| compound | symmetry | method | remark | energy of mixing from Sc2In2Ga3N7 and Sc2In2Al3N7 in the Cm structure [meV/atom] |
|---|---|---|---|---|
| Sc$_{2}$In$_{2}$AlGa$_{2}$N$_{7}$ | Cm | BEEF-vdW | doubtful: it includes the strain energy of another functional's geometry | 1.456 |